First-principles data

With DFT-PBE, we obtain for AlInGa2O6 (space group P-3m1) (remark: doubtful: the cell and its end members may not have kept one structure) an excess enthalpy over a mechanical mixture of P63/mmc InGaO3 and P63/mmc AlGaO3 of 33.89 meV/atom.